DFT results

Crystal  Symmetry  Method  DOS at EF [per eV per atom]
Sr2Ag5In5  Pmmm, orthorhombic  r²SCAN  0.39
YCu3Pt4O12  Im-3, cubic  r2SCAN+U  0.28
Ca2La3Sb3  P63/mcm, hexagonal  r2SCAN+rVV10  0.39
TiNbSi  Pnma  r²SCAN  0.63